Computed values

1. orthorhombic CaAg [Cmcm]: DFT (r2SCAN) vibrational Helmholtz free energy at 50 K 19 meV per atom, vibrational Helmholtz free energy at 100 K 13 meV per atom, vibrational Helmholtz free energy at 200 K -15 meV per atom, vibrational Helmholtz free energy at 298 K -54 meV per atom, vibrational Helmholtz free energy at 600 K -219 meV per atom, vibrational Helmholtz free energy at 1000 K -498 meV per atom